Simulation summary

gaseous ZnMeI was studied in PBE0-D3(BJ), where its dipole moment equals 2.11 D, its HOMO energy equals -7.55 eV, its calculated HOMO-LUMO gap equals 6.71 eV, its zero-point energy equals 95.1 kJ/mol, its standard entropy at 298 K equals 308 J/(mol K) and its harmonic wavenumber of the strongest infrared band equals 706 cm-1.
gaseous GaCl2(OH) (name: dichloro(hydroxo)gallium) was studied in ωB97M-V without VV10//ωB97X-D3(BJ), where its dipole moment equals 1.35 D.
Within ωB97M-V without VV10//ωB97X-D3(BJ), gaseous PtCl3 (name: platinum trichloride) is found to have a dipole moment of 1.62 D.
Within scalar-relativistic r2SCAN, an isolated neutral Sr–Ta atom pair (lowest electronic state found, positive if the Ta end is positive) is found to have a dipole moment (0.35 Å apart) of -2.23 D, a dipole moment (0.4 Å apart) of -0.26 D, a dipole moment (0.45 Å apart) of 2.20 D, a dipole moment (0.5 Å apart) of -1.60 D, a dipole moment (0.6 Å apart) of -2.35 D and a dipole moment (0.7 Å apart) of -2.03 D.
gaseous POF (name: fluorooxophosphorus) was studied in ωB97M-V without VV10//ωB97X-D3(BJ), where its dipole moment equals 2.11 D.
gaseous Hf(MeCp)(NEt2)3 was studied in PBE0-D3(BJ), where its dipole moment equals 0.61 D, its HOMO energy equals -5.46 eV, its calculated HOMO-LUMO gap equals 5.23 eV, its zero-point energy equals 1386.5 kJ/mol, its standard entropy at 298 K equals 770 J/(mol K) and its harmonic wavenumber of the strongest infrared band equals 3118 cm-1.
gaseous Zr(hmds)(OMe)3 (hmds: bis(trimethylsilyl)amido) was studied in PBE0-D3(BJ), where its dipole moment equals 1.21 D, its HOMO energy equals -6.71 eV, its calculated HOMO-LUMO gap equals 6.37 eV, its zero-point energy equals 926.0 kJ/mol, its standard entropy at 298 K equals 782 J/(mol K) and its harmonic wavenumber of the strongest infrared band equals 1211 cm-1.
Within scalar-relativistic r2SCAN, an isolated neutral Re–Pb atom pair (lowest electronic state found, positive if the Pb end is positive) is found to have a dipole moment (1.6 Å apart) of 0.72 D, a dipole moment (1.8 Å apart) of 0.18 D, a dipole moment (2 Å apart) of -0.74 D, a dipole moment (2.2 Å apart) of -1.08 D and a dipole moment (2.4 Å apart) of -1.14 D.
an isolated neutral Ne–P atom pair (lowest electronic state found, positive if the P end is positive) was studied in scalar-relativistic r2SCAN, where its dipole moment (1.4 Å apart) equals -3.39 D, its dipole moment (1.5 Å apart) equals -3.00 D, its dipole moment (1.6 Å apart) equals -2.62 D, its dipole moment (1.8 Å apart) equals -2.18 D, its dipole moment (2 Å apart) equals -1.51 D and its dipole moment (2.2 Å apart) equals -0.98 D.
Within ωB97M-V without VV10//ωB97X-D3(BJ), gaseous AsI (name: arsenic monoiodide) is found to have a dipole moment of 0.81 D.
an isolated neutral Li–F atom pair (lowest electronic state found, positive if the F end is positive) was studied in scalar-relativistic r2SCAN, where its dipole moment (0.25 Å apart) equals 5.39 D, its dipole moment (0.3 Å apart) equals 5.25 D, its dipole moment (0.35 Å apart) equals 5.10 D, its dipole moment (0.4 Å apart) equals 4.95 D, its dipole moment (0.45 Å apart) equals 4.81 D and its dipole moment (0.5 Å apart) equals 4.60 D.
gaseous CF3CH2CF3 (name: 1,1,1,3,3,3-hexafluoropropane) was studied in ωB97M-V without VV10//ωB97X-D3(BJ), where its dipole moment equals 1.95 D and its mean static electronic polarizability equals 6.52 Å³.
Within ωB97M-V without VV10//ωB97X-D3(BJ), gaseous CBr2 (name: dibromomethylene) is found to have a dipole moment of 1.17 D and a mean static electronic polarizability of 8.81 Å³.
gaseous Ga(OMe)3 (name: trimethoxogallium) was studied in ωB97M-V without VV10//ωB97X-D3(BJ), where its dipole moment equals 0.01 D.
Within scalar-relativistic r2SCAN, an isolated neutral Rh–Bi atom pair (lowest electronic state found, positive if the Bi end is positive) is found to have a dipole moment (1.5 Å apart) of 0.90 D, a dipole moment (1.6 Å apart) of 0.64 D, a dipole moment (1.8 Å apart) of 0.46 D, a dipole moment (2 Å apart) of 0.45 D, a dipole moment (2.2 Å apart) of 0.38 D and a dipole moment (2.4 Å apart) of -1.80 D.
an isolated neutral V–Mn atom pair (lowest electronic state found, positive if the Mn end is positive) was studied in scalar-relativistic r2SCAN, where its dipole moment (0.2 Å apart) equals 0.87 D, its dipole moment (0.25 Å apart) equals -1.19 D, its dipole moment (0.3 Å apart) equals -1.31 D, its dipole moment (0.35 Å apart) equals -1.39 D, its dipole moment (0.4 Å apart) equals 0.12 D and its dipole moment (0.45 Å apart) equals 1.26 D.
gaseous PbO2 (name: lead dioxide) was studied in ωB97M-V without VV10//ωB97X-D3(BJ), where its dipole moment equals 0.02 D.
gaseous InMe2Ph (name: dimethyl(phenyl)indium) was studied in ωB97M-V without VV10//ωB97X-D3(BJ), where its dipole moment equals 0.26 D.
Within PBE0-D3(BJ), gaseous SiH3(NCO) is found to have a dipole moment of 2.12 D, a HOMO energy of -8.72 eV, a calculated HOMO-LUMO gap of 8.35 eV, a zero-point energy of 100.9 kJ/mol, a standard entropy at 298 K of 304 J/(mol K) and a harmonic wavenumber of the strongest infrared band of 2431 cm-1.
gaseous GeF4(NCMe) (NCMe: acetonitrile) was studied in PBE0-D3(BJ), where its dipole moment equals 8.46 D, its HOMO energy equals -10.79 eV, its calculated HOMO-LUMO gap equals 9.90 eV, its zero-point energy equals 148.9 kJ/mol, its standard entropy at 298 K equals 420 J/(mol K) and its harmonic wavenumber of the strongest infrared band equals 768 cm-1.
an isolated pair of neutral Cu and Os atoms (lowest electronic state found, positive if the Os end is positive) was studied in scalar-relativistic r2SCAN, where its dipole moment (0.8 Å apart) equals 0.91 D, its dipole moment (0.9 Å apart) equals 0.93 D, its dipole moment (1 Å apart) equals 0.86 D, its dipole moment (1.1 Å apart) equals 0.73 D, its dipole moment (1.2 Å apart) equals 1.95 D and its dipole moment (1.3 Å apart) equals 1.49 D.
Within scalar-relativistic r2SCAN, an isolated pair of neutral Mn and Kr atoms (lowest electronic state found, positive if the Kr end is positive) is found to have a dipole moment (3.25 Å apart) of 1.20 D, a dipole moment (3.5 Å apart) of 0.77 D and a dipole moment (3.75 Å apart) of 0.45 D.
Within scalar-relativistic r2SCAN, an isolated neutral Te–Os atom pair (lowest electronic state found, positive if the Os end is positive) is found to have a dipole moment (0.9 Å apart) of -3.36 D, a dipole moment (1 Å apart) of -2.51 D, a dipole moment (1.1 Å apart) of -1.67 D, a dipole moment (1.2 Å apart) of -1.15 D, a dipole moment (1.3 Å apart) of -1.74 D and a dipole moment (1.4 Å apart) of -1.00 D.
an isolated neutral Ca–Au atom pair (lowest electronic state found, positive if the Au end is positive) was studied in scalar-relativistic r2SCAN, where its dipole moment (2.2 Å apart) equals -1.13 D.
Within scalar-relativistic r2SCAN, an isolated neutral Sc–Os atom pair (lowest electronic state found, positive if the Os end is positive) is found to have a dipole moment (0.7 Å apart) of -2.06 D, a dipole moment (0.8 Å apart) of -1.54 D, a dipole moment (0.9 Å apart) of -1.67 D, a dipole moment (1 Å apart) of -2.27 D, a dipole moment (1.1 Å apart) of -3.03 D and a dipole moment (1.2 Å apart) of -3.74 D.
gaseous SiCl3(StBu) (name: (tert-butanethiolato)trichlorosilane) was studied in ωB97M-V without VV10//ωB97X-D3(BJ), where its dipole moment equals 2.87 D.
Within PBE0-D3(BJ), gaseous ZrCl3(OiPr) is found to have a dipole moment of 3.90 D, a HOMO energy of -8.98 eV, a calculated HOMO-LUMO gap of 7.21 eV, a zero-point energy of 267.3 kJ/mol, a standard entropy at 298 K of 479 J/(mol K) and a harmonic wavenumber of the strongest infrared band of 1171 cm-1.
gaseous MoO2I2 was studied in PBE0-D3(BJ), where its dipole moment equals 1.80 D, its HOMO energy equals -8.28 eV, its calculated HOMO-LUMO gap equals 4.35 eV, its zero-point energy equals 21.2 kJ/mol, its standard entropy at 298 K equals 374 J/(mol K) and its harmonic wavenumber of the strongest infrared band equals 1023 cm-1.
an isolated neutral Ne–Sn atom pair (lowest electronic state found, positive if the Sn end is positive) was studied in scalar-relativistic r2SCAN, where its dipole moment (0.5 Å apart) equals -1.19 D, its dipole moment (0.6 Å apart) equals -0.27 D, its dipole moment (0.7 Å apart) equals -0.60 D, its dipole moment (0.8 Å apart) equals -1.11 D, its dipole moment (0.9 Å apart) equals -3.42 D and its dipole moment (1 Å apart) equals -4.35 D.
Within ωB97M-V without VV10//ωB97X-D3(BJ), gaseous Ir(NMe2)3 (name: tris(dimethylamido)iridium) is found to have a dipole moment of 0.00 D.
an isolated pair of neutral V and Zr atoms (lowest electronic state found, positive if the Zr end is positive) was studied in scalar-relativistic r2SCAN, where its dipole moment (2 Å apart) equals 0.36 D.
gaseous Zn(CH2SiMe3)Cl was studied in PBE0-D3(BJ), where its dipole moment equals 2.81 D, its HOMO energy equals -7.96 eV, its calculated HOMO-LUMO gap equals 7.24 eV, its zero-point energy equals 363.7 kJ/mol, its standard entropy at 298 K equals 454 J/(mol K) and its harmonic wavenumber of the strongest infrared band equals 869 cm-1.